Simulation summary

r2SCAN predicts that Sr2TiIrO6 (space group Fm-3m) has an ε<sub>2</sub> at 0.5 eV excluding the intraband (Drude) term of 1.3, an ε<sub>2</sub> at 0.75 eV excluding the intraband (Drude) term of 0.30, an ε<sub>2</sub> at 1 eV excluding the intraband (Drude) term of 0.10, an ε<sub>2</sub> at 1.25 eV excluding the intraband (Drude) term of 0.04, an ε<sub>2</sub> at 1.5 eV excluding the intraband (Drude) term of 0.01 and an ε<sub>2</sub> at 2 eV excluding the intraband (Drude) term of 0.02. r2SCAN gives NaPtCd<sub>2</sub> (space group Fm-3m) an ε<sub>2</sub> at 3 eV excluding the intraband (Drude) term of 11 and an ε<sub>2</sub> at 5 eV excluding the intraband (Drude) term of 3.4. r2SCAN gives SrGe2 (space group R-3m) an ε<sub>2</sub> at 0.5 eV excluding the intraband (Drude) term of 0.11, an ε<sub>2</sub> at 0.75 eV excluding the intraband (Drude) term of 1.3, an ε<sub>2</sub> at 1 eV excluding the intraband (Drude) term of 3.0, an ε<sub>2</sub> at 1.25 eV excluding the intraband (Drude) term of 4.5, an ε<sub>2</sub> at 1.5 eV excluding the intraband (Drude) term of 7.9 and an ε<sub>2</sub> at 2 eV excluding the intraband (Drude) term of 12. r2SCAN predicts that CaMg<sub>3</sub>Al<sub>2</sub> (space group C2/m) has an ε<sub>2</sub> at 0.5 eV excluding the intraband (Drude) term of 68, an ε<sub>2</sub> at 0.75 eV excluding the intraband (Drude) term of 54, an ε<sub>2</sub> at 1 eV excluding the intraband (Drude) term of 59, an ε<sub>2</sub> at 1.25 eV excluding the intraband (Drude) term of 50, an ε<sub>2</sub> at 1.5 eV excluding the intraband (Drude) term of 39 and an ε<sub>2</sub> at 2 eV excluding the intraband (Drude) term of 25. r2SCAN+rVV10 gives Sr6Sn2NS (space group Fm-3m) an ε<sub>2</sub> at 0.5 eV excluding the intraband (Drude) term of 8.7, an ε<sub>2</sub> at 0.75 eV excluding the intraband (Drude) term of 4.0, an ε<sub>2</sub> at 1 eV excluding the intraband (Drude) term of 2.0, an ε<sub>2</sub> at 1.25 eV excluding the intraband (Drude) term of 0.86, an ε<sub>2</sub> at 1.5 eV excluding the intraband (Drude) term of 1.1 and an ε<sub>2</sub> at 2 eV excluding the intraband (Drude) term of 4.1. r2SCAN predicts that Ag<sub>3</sub>Te<sub>2</sub> (space group Ibam) has an ε<sub>2</sub> at 0.5 eV excluding the intraband (Drude) term of 44, an ε<sub>2</sub> at 0.75 eV excluding the intraband (Drude) term of 19, an ε<sub>2</sub> at 1 eV excluding the intraband (Drude) term of 6.3, an ε<sub>2</sub> at 1.25 eV excluding the intraband (Drude) term of 4.3, an ε<sub>2</sub> at 1.5 eV excluding the intraband (Drude) term of 4.0 and an ε<sub>2</sub> at 2 eV excluding the intraband (Drude) term of 2.5. r2SCAN predicts that LaPd<sub>2</sub>In (space group Pmma) has an ε<sub>2</sub> at 3 eV excluding the intraband (Drude) term of 14 and an ε<sub>2</sub> at 5 eV excluding the intraband (Drude) term of 7.4. r2SCAN gives LaCu<sub>3</sub>Al<sub>5</sub> (space group Cmcm) an ε<sub>2</sub> at 3 eV excluding the intraband (Drude) term of 17 and an ε<sub>2</sub> at 5 eV excluding the intraband (Drude) term of 6.3.